MnFe2Pd [P4/mmm]
functional: r2SCAN meta-GGA
atomic volume: 13.3 Å^3/atom

W2InYN6 [P31m, No. 157]
functional: r2SCAN meta-GGA
remark: the magnetic order is undecided
net spin moment: 0.03 μB per atom

Ru2SrS5 [Pmn2_1, No. 31]
functional: r2SCAN meta-GGA
theoretical minimum direct band gap: 1.17 eV

Ru2VO6 [P42/mnm]
functional: r2SCAN+U
atomic volume: 10.3 Å^3/atom